Computed values

According to PET-OMat-S (machine-learned potential), a neutral vacancy on the Zr sublattice in ordered Hf₀.₅Zr₀.₅TaGe (space group I4mm) (30-atom host supercell, chemical potentials taken from the elemental phases) has an energy of formation of 3.72 eV.
According to GGA-PBEsol, a neutral C interstitial defect in CuRhV₆ (space group Pm3̄) (32-atom host supercell, chemical potentials taken from the elemental phases) has an energy of formation of 1.22 eV.
At the HSE level, a neutral vacancy on the Pt sublattice (site 3 of 3) in InPt₃ (space group C2/m) (supercell size: 32 atoms, chemical potential limit: Pt-rich) (remark: doubtful: it includes the strain energy of another functional's geometry) shows an energy of formation of 1.00 eV.
At the N12 level, a neutral vacancy on the O sublattice (site 1 of 3) in BaO₄SiSr (space group P2₁/m) (28-atom host supercell, chemical potentials taken from the elemental phases) (remark: doubtful: it includes the strain energy of another functional's geometry) shows an energy of formation of 5.86 eV.
According to TM, a neutral vacancy on the Ge sublattice (site 2 of 3) in ordered Sn₀.₄Ge₀.₆S₀.₂Se₀.₈ (space group Cm) (30-atom host supercell, chemical potentials taken from the elemental phases) (remark: doubtful: it includes the strain energy of another functional's geometry) has an energy of formation of 0.19 eV.
At the PET-OMAD-S+D3(BJ) (machine-learned potential) level, a neutral As vacancy (site 3 of 7) in In7GaPAs7 (space group P1) (32-atom cell, from the pure elements) shows an energy of formation of 2.12 eV.
According to HSE, a neutral Li interstitial defect in La₂NiO₆Ti (space group R3̄) (30-atom host supercell, chemical potentials taken from the elemental phases) (remark: not the ground state; doubtful: it includes the strain energy of another functional's geometry) has an energy of formation of 2.42 eV.
At the r²SCAN level, a neutral vacancy on the In sublattice (site 5 of 5) in AlAs₂In₅Sb₄ (space group Pmm2) (24-atom host supercell, chemical potentials taken from the elemental phases) (remark: doubtful: it includes the strain energy of another functional's geometry) shows an energy of formation of -0.10 eV.